DFT-PBEsol predicts that Na2BaMnP2O8 (P-3m1) has a largest local magnetic moment (spin contribution) of 4.481 Bohr magnetons. PET-OMat-S (machine-learned potential) predicts that NaLiNb2Te4 (P-3m1, #164) has a Hill shear modulus of 28.12 GPa, a VRH Young's modulus of 71.16 GPa, an elastic stiffness c11 of 101.2 GPa, an elastic stiffness c12 of 39.52 GPa, an elastic stiffness c13 of 27.74 GPa and an elastic stiffness c33 of 72.17 GPa. r2SCAN+D3(BJ) predicts that C8H18As2O4 (C2/m, #12) (remark: doubtful) has a me* of 4.18 m₀. DFT (r2SCAN) predicts that In3BiTe2 (I4/mmm, #139) has an electronic density of states near the Fermi level (within about 0.2 eV) of 0.369 states/eV per atom. DFT-PBEsol predicts that IrPtCo6Si4 (Pm, #6) (+1% biaxial strain in the (001) plane, other dimensions held) has a net magnetization of 0.22 μB per atom. DFT (r2SCAN) gives Pd6AuCu (P4/mmm, #123) (-1.2% uniaxial strain along [001]) (remark: doubtful) an electronic density of states near the Fermi level (within about 0.2 eV) of 0.969 states/eV per atom. AM05 predicts that A15 V3Au (Pm-3n) (+1% uniaxial strain along [001]) has an electronic density of states near the Fermi level (within about 0.2 eV) of 1.805 states/eV per atom. MS-PBEl predicts that AgCu3In (P-1, #2) (remark: doubtful: it includes the strain energy of another functional's geometry) has a heat of formation of 0.04 eV atom⁻¹.